As2Be2GeSb2Sn (C2) by PET-OMAD-S (machine-learned potential) -> compression modulus 58 GPa
CdCu4S4Se (R3m) by PET-MAD-S 1.6 (machine-learned potential) -> compression modulus 79 GPa
AsBa2O6Sb (Fm-3m) by DFT (PBEsol) -> compression modulus 142 GPa
W-Cu compound W2Cu (P-3m1) by EAM (force field) -> compression modulus 219 GPa
Al2CdN8P2Zn3 (P1) by DFT (PBEsol) -> compression modulus 189 GPa
Pb2Sn4Te3Se3 (C2/m) by PET-OMAD-S (machine-learned potential) -> compression modulus 44 GPa
Sr-Ca-Au-Bi compound SrCaAuBi (F-43m) by DFT-LDA -> compression modulus 49 GPa
TiAgZn (P-6m2) by SevenNet-0 (machine-learned potential) -> compression modulus 105 GPa
ZnGa2STe3 (P1) by PET-OMat-S (machine-learned potential) -> compression modulus 32 GPa
Ga7NP6 (I-4m2) by PET-OMAD-S (machine-learned potential) -> compression modulus 87 GPa
HfCu4ZnAl2 (P4/mmm) by DFT (PBEsol) -> compression modulus 136 GPa
yttrium indium selenide (YInSe2) (R-3m) by PET-OMAD-S (machine-learned potential) -> compression modulus 40 GPa